Calculated properties

Compound & Symmetry & Theory & Remark & E_f [eV/atom] \\
\hline
Ni2PdSn & Cmcm & rSCAN & doubtful: it includes the strain energy of another functional's geometry & -0.23 \\
tetragonal Fe1 Mn1 Ru4 Ta2 & I4/mmm & DFT (LDA) & doubtful: it includes the strain energy of another functional's geometry & -0.10 \\
rhombohedral Al2 Ga3 In3 Sb8 & R3m & PET-OMAD-S (machine-learned potential) & - & -0.09 \\
Ni2PtSe6 & R-3 & r²SCAN+D3(BJ) & - & -0.37 \\
cubic Mo2 Rh1 & Fd-3m & DFT-r2SCAN & - & 0.23 \\
Ca2InIO6 & R3 & LAK & doubtful: it includes the strain energy of another functional's geometry & -1.83 \\
Zr3In & P63/mmc & OFR2 & - & -0.27 \\
ZrSnS2Te2 & P3m1 & mBEEF & doubtful: it includes the strain energy of another functional's geometry & -0.75 \\
trigonal Hg2 Mg1 Te6 Zn3 & P3m1 & PET-OMAD-S+D3(BJ) (machine-learned potential) & - & -0.27 \\
Zr4V4Sn3Ge & I4mm & DFT-r2SCAN & - & -0.44 \\
hexagonal ordered Zr0.5Ti0.5N & P-6m2 & RPA@r²SCAN & - & -1.67 \\
hexagonal Ag1 Al3 Ge2 La3 & P-62m & PET-MAD-S 1.6 (machine-learned potential) & - & -0.65 \\